When a (11-20) slab of K4ZnSb2 in R-3m (11.9 Å film) is calculated with HSE06, the ⟨d_NN⟩ is 3.053 Å, the vertical distance between the film's topmost and bottommost nuclei is 8.980 Å and the shortest interatomic distance is 2.489 Å.

We ran r²SCAN on a (110) slab of PdAl in P213 (13.7 Å film) and found that its ⟨d_NN⟩ is 2.533 Å, its vertical distance between the film's topmost and bottommost nuclei is 12.99 Å and its shortest interatomic distance is 2.493 Å.

We ran r²SCAN on a (001) slab of BaIr4Ge6 in I-42m (4.5 Å film) and found that its ⟨d_NN⟩ is 2.546 Å, its vertical distance between the film's topmost and bottommost nuclei is 3.780 Å and its shortest interatomic distance is 2.482 Å.

We ran r²SCAN on a (101) slab of Nb4CoAs in P4/mcc (5.9 Å film) and found that its ⟨d_NN⟩ is 2.493 Å, its vertical distance between the film's topmost and bottommost nuclei is 4.776 Å and its shortest interatomic distance is 2.323 Å.

When the (110) surface of Y2NiN2 in I4/mmm (9.7 Å film) is calculated with r²SCAN, the ⟨d_NN⟩ is 2.046 Å, the vertical distance between the film's topmost and bottommost nuclei is 7.186 Å and the shortest interatomic distance is 1.882 Å.

We ran HSE06 on a (10-11) slab of ilmenite-type CaSnO3 (4.5 Å film) and found that its ⟨d_NN⟩ is 2.105 Å, its vertical distance between the film's topmost and bottommost nuclei is 3.113 Å and its shortest interatomic distance is 2.039 Å.

We ran r²SCAN on a (110) slab of RuSn in Pm-3m (9.0 Å film) and found that its ⟨d_NN⟩ is 2.703 Å, its vertical distance between the film's topmost and bottommost nuclei is 7.058 Å and its shortest interatomic distance is 2.650 Å.

We ran r²SCAN on a (100) slab of BaCa in P4/nmm (9.3 Å film) and found that its ⟨d_NN⟩ is 4.028 Å, its vertical distance between the film's topmost and bottommost nuclei is 7.513 Å and its shortest interatomic distance is 3.916 Å.

When the (100) surface of MoCr4 in I4/m (9.7 Å film) is calculated with r²SCAN, the ⟨d_NN⟩ is 2.402 Å and the vertical distance between the film's topmost and bottommost nuclei is 8.565 Å.

When a (010) slab of SrCuInS3 in P21/m (7.8 Å film) is calculated with r²SCAN, the ⟨d_NN⟩ is 2.419 Å, the vertical distance between the film's topmost and bottommost nuclei is 8.218 Å and the shortest interatomic distance is 2.135 Å.

We ran r²SCAN on the (11-20) surface of CoAgCu2 in R3m (6.5 Å film) and found that its ⟨d_NN⟩ is 2.458 Å, its vertical distance between the film's topmost and bottommost nuclei is 5.833 Å and its shortest interatomic distance is 2.291 Å.

We ran HSE06 on a (100) slab of Cs2RuO2Cl4 in I4/mmm (14.5 Å film) and found that its ⟨d_NN⟩ is 2.368 Å, its vertical distance between the film's topmost and bottommost nuclei is 14.19 Å and its shortest interatomic distance is 1.690 Å.

We ran HSE06 on the (11-20) surface of Li2YO6I in R-3 (7.7 Å film) and found that its ⟨d_NN⟩ is 1.856 Å, its vertical distance between the film's topmost and bottommost nuclei is 7.242 Å and its shortest interatomic distance is 1.776 Å.

When a (100) slab of CeCoGe3 in I4mm (6.4 Å film) is calculated with PBEsol, the ⟨d_NN⟩ is 2.429 Å, the vertical distance between the film's topmost and bottommost nuclei is 4.475 Å and the shortest interatomic distance is 2.214 Å.

We ran PBEsol on a (100) slab of NiAl2 in Immm (7.8 Å film) and found that its ⟨d_NN⟩ is 2.486 Å, its vertical distance between the film's topmost and bottommost nuclei is 6.259 Å and its shortest interatomic distance is 2.389 Å.

We ran PBEsol on a (001) slab of Cr3Co in Cmcm (6.0 Å film) (remark: doubtful) and found that its ⟨d_NN⟩ is 2.362 Å, its vertical distance between the film's topmost and bottommost nuclei is 3.985 Å and its shortest interatomic distance is 2.297 Å.